Simulation summary

tetragonal La2Pt4In3Si (P-4m2, no. 115) by DFT (r2SCAN) => λ_dip (reflectance) 400 nm, reflectance at the local minimum of the reflection spectrum 37 %
C12H16CoN2O8 (Imm2) by r2SCAN+rVV10 => energy above the ground-state hull 151 meV per atom, E_coh 4.82 eV atom⁻¹, density 1.84 g/cm3
trigonal Mn4Ta2O9 (P-3c1, no. 165) by r2SCAN+U => average volume of manganese atoms by Bader partitioning 10.1 Å^3, average volume of tantalum atoms by Bader partitioning 9.3 Å^3, average volume of oxygen atoms by Bader partitioning 13.0 Å^3
monoclinic In2SnSb3 (Cc, no. 9) by r2SCAN+rVV10 => volume 35.7 Å³ per atom
monoclinic C7H7MnN7O (Cc, no. 9) by r2SCAN+rVV10 => rate of change of the band gap with pressure -36.4 meV/GPa, calculated hydrostatic deformation potential of the gap (dE_g/dlnV) 0.60 eV, calculated direct band gap deformation potential ∂Eg,dir/∂ln V 0.99 eV, logarithmic volume derivative of the magnetic moment 0.01, B 16.5 GPa
orthorhombic Sr2Ni3 (Cmce, no. 64) by DFT (r2SCAN) => stiffness matrix element C44 26.5 GPa, stiffness matrix element C55 40.5 GPa, stiffness matrix element C66 21.6 GPa
Tm5Ir2 (C2/c) by DFT (r2SCAN) => per-atom electron population of the occupied Tm(5d) states 2.0, occupied Tm 5d band centre relative to EF -2.19 eV, per-atom electron population of the occupied Ir(5d) states 8.1, occupied Ir 5d band centre relative to EF -3.02 eV
Ba2Sr3In5Sn (P-6m2) by DFT (r2SCAN) => 5d-projected local density of states at the Fermi level per eV per barium atom 0.20, 4d-projected local density of states at the Fermi level per eV per strontium atom 0.31, 5s-projected local density of states at the Fermi level per eV per indium atom 0.019, 5p-projected local density of states at the Fermi level per eV per indium atom 0.29, 5s-projected local density of states at the Fermi level per eV per tin atom 0.008, 5p-projected local density of states at the Fermi level per eV per tin atom 0.31
trigonal CaScGa2Al2 (P-3m1, no. 164) by DFT (r2SCAN) => resistivity–mean free path product along the worst axis 16.5 ×10⁻¹⁶ Ω m²
monoclinic Zr3Co4Ga2 (C2/m, no. 12) by DFT (r2SCAN) => volume 15.6 Å³ per atom
triclinic KHg2VBr8 (P-1, no. 2) by r2SCAN+rVV10 => V-site μ_spin magnitude (incl. SOC) 1.79 Bohr magnetons
rhombohedral KLiGa2H8 (R-3, no. 148) by DFT (r2SCAN) => calculated minimum direct band gap 5.74 eV